We ran r²SCAN on the recoil ejection of F from the surface of H-capped Si0.5Ge0.5(100)-(2×1) surface (one H per dimer atom) in which 4.9 H per nm² have been exchanged for F (outward normal impulse on an outermost fluorine atom bound to 1 surface silicon atom, 1.22 nm² simulation cell at 0 K) (remark: Bader's method divides the host's own bonds unreliably) and found that its average QTAIM charge of the Si atoms directly bonded to it before the impulse is 2.49 e.